First-principles data

r2SCAN-D4//ωB97X-D3(BJ) predicts that electron-impact dissociative attachment of CF$_{3}$CO gas forming CF$_{3}$C and O⁻ (parent molecule: trifluoroacetyl radical) (remark: not checked against measurements) has a thermochemical threshold energy at 0 K of 6.71 eV. scalar-relativistic r2SCAN gives a single gas-phase pair of neutral Li and Be atoms (lowest electronic state found) a highest occupied orbital energy (2 Å apart) of -2.99 eV and a highest occupied orbital energy (2.2 Å apart) of -3.07 eV. DFT-PBEsol predicts that Er-doped polar orthorhombic ZrO$_{2}$ (Pca2₁) with Er on 6.25% of cation sites and charge-compensating vacancies on 1.56% of O sites ((111) film at -2% biaxial strain, one quasi-random Zr30Er2O63 cell, single domain, axis 1 the long one and 3 along the polarization as counted from fluorite) (remark: not checked against measurements) has a piezoelectric constant d33,f of a clamped film (along its normal) of -3.57 pm/V. r2SCAN+rVV10 gives the short-circuited Fe/BaTiO$_{3}$/Fe heterostructure (tetragonal P4mm film, all layers (001)-oriented) (17 cation planes thick, ending in BaO, bcc Fe strained to fit the film, abrupt single-domain model, planes counted from the interface that the polarization points away from) (remark: not checked against measurements) a mean cation Bader charge in cation plane 7 of 1.56 e, a mean cation Bader charge in cation plane 8 of 2.28 e, a mean cation Bader charge in cation plane 9 of 1.56 e, a mean cation Bader charge in cation plane 10 of 2.28 e, a mean cation Bader charge in cation plane 11 of 1.56 e and a mean cation Bader charge in cation plane 12 of 2.28 e. DFT-PBEsol predicts that a random distribution of interstitial hydrogen in Rh (space group Fm$\bar{3}$m) (2.9 per 100 lattice sites) has a root-mean-square displacement of the atoms from their lattice sites of 0.02 Å, a largest principal strain against the perfect crystal at equal volume (in any cell, uncertain by up to 2 points) of 0.1 % and a mean number of Rh neighbors of an interstitial of 6. r2SCAN on r2SCAN+rVV10 geometries gives a surface Al atom (bonded to 6 Ru and 3 Al, and to F of the adsorbate; level with the adsorbate-free surface's top heavy atom) beside reacted SiF4 (split into F3Si (on Ru) and F (on Al and Ru)) on bare RuAl(110) (coverage 1.00 per nm²) (remark: other products may be lower) a Bader charge of Al (ground state) of 2.04 e and a Bader charge of Al (with the core hole, counting its charge) of 0.87 e. HSE06 on r2SCAN geometries predicts that an In atom (neighbours O at 2.06, 2.11, 2.20, 2.20, 2.44 and 2.45 Å; nearest metal Zn at 2.98 Å; 2.29 Å from the defect) at an O vacancy (charge +1; the missing O was bonded to 1 In, 1 Ga and 2 Zn; nearest metals Ga at 1.8 Å, Zn at 2.1 Å, In at 2.3 Å, Zn at 2.7 Å and Ga at 3.5 Å) in amorphous InGaZnO4 (cooled at 270 K/ps) (remark: not checked against measurements; a learned potential made the glass; it may ionize in a larger cell; this method's Ga and In couplings were 30 to 70% too small in two measured radicals; the isotropic part lacks core polarization; this form is never the stable one in HSE06) has an isotropic ¹¹⁵In hyperfine coupling of 140 MHz, a principal ¹¹⁵In hyperfine value (smallest in size) of 132 MHz, a principal ¹¹⁵In hyperfine value (middle in size) of 133 MHz and a principal ¹¹⁵In hyperfine value (largest in size) of 156 MHz. HSE06 on r2SCAN+rVV10 geometries predicts that (Y, H) co-doped anatase TiO$_{2}$ (2 Y_Ti + 2 H_i in 8 f.u.) (lowest arrangement found, stress-free, space group P1) (remark: not checked against measurements; the anatase cell is partly reconstructed) has a calculated band gap of 4.20 eV. LAK on r2SCAN geometries predicts that an In atom (neighbours O at 2.12, 2.15, 2.23, 2.23, 2.24 and 2.33 Å; nearest metal Zn at 2.89 Å; 4.93 Å from the defect) at an O vacancy (charge +1; the missing O was bonded to 1 In, 1 Ga and 1 Zn; nearest metals Ga at 1.6 Å, In at 2.3 Å, Zn at 2.6 Å, Ga at 3.4 Å and Zn at 3.5 Å) in amorphous In-Ga-Zn oxide (In:Ga:Zn = 2:1:1) (remark: a learned potential made the glass; this form is never the stable one in HSE06) has a net s spin on the atom (in its PAW sphere) of 0.002 electrons, a net p spin on the atom (in its PAW sphere) of 0.001 electrons and a net d spin on the atom (in its PAW sphere) of 0.001 electrons. CCSD(T)//PBE0-D3(BJ) gives the gas-phase reaction Ti(CF3)Cl3 → TiCl3 + CF3 a bond dissociation enthalpy at 298 K of 199.5 kJ/mol. scalar-relativistic MP2 gives a single gas-phase pair of neutral Si and K atoms (lowest electronic state found, relative to the separate atoms) (remark: not checked against measurements) an interaction energy (0.45 Å apart) of 884.7 eV, an interaction energy (0.5 Å apart) of 657.8 eV, an interaction energy (0.6 Å apart) of 392.4 eV, an interaction energy (0.7 Å apart) of 255.0 eV, an interaction energy (0.8 Å apart) of 175.9 eV and an interaction energy (0.9 Å apart) of 122.9 eV. rev-vdW-DF2 gives the reaction BF* → B* + F* on Mo(110) precovered with 23.2 B per nm² (1.12 nm² cell) (remark: the barrier may be too high, as the path starts above the reactants' lowest state) a B-F distance in the transition state (breaking bond) of 1.76 Å, a magnitude of the transition state's imaginary frequency (rigid slab) of 235 cm-1, a net Bader charge on the adsorbate in the transition state of -0.72 e and a zero-point correction to the forward barrier of -0.02 eV. RPBE//rev-vdW-DF2 predicts that CH2 adsorbed on Co/Si-terminated CoSi(100) (remark: the same calculation in rev-vdW-DF2 missed its lab check) has a formation energy (against CH4(g) and H2(g)) of 1.21 eV. rev-vdW-DF2 predicts that CH2 adsorbed on Hf/N-terminated HfN(100) (remark: the program warned about an electronic state) has a shortest bond from adsorbate C to surface Hf of 2.30 Å and a C-H bond length within the adsorbate of 1.11 Å. r2SCAN+rVV10 gives one Ni atom on suspended single-layer 1H-MoS$_{2}$ with one O substituting for S on the upper side (remark: this method missed its lab check) a binding energy (at its deepest site, against the free atom, positive if bound) of 3.27 eV, an energy relative to the free atom (at the transition state for passing through) of 0.94 eV, an energy relative to bulk Ni (at its deepest site) of 1.58 eV, an energy relative to bulk Ni (at the transition state for passing through) of 5.78 eV, an energy relative to an adatom on the pristine sheet (at its deepest site) of 0.01 eV and an energy relative to an adatom on the pristine sheet (at the transition state for passing through) of 4.21 eV. PBEsol ΔSCF on r2SCAN+rVV10 geometries gives an O atom (in ClMoO2; bonded to Mo) of reacted MoO2Cl2 (split into ClMoO2 (on Co) and Cl (on Co)) on pristine Co(0001) (coverage 1.19 per nm²) (remark: its lab check passed, but had no case like this; other products may be lower) a core-level O 1s binding energy (from the Fermi level, calibrated to one measured line) of 529.96 eV.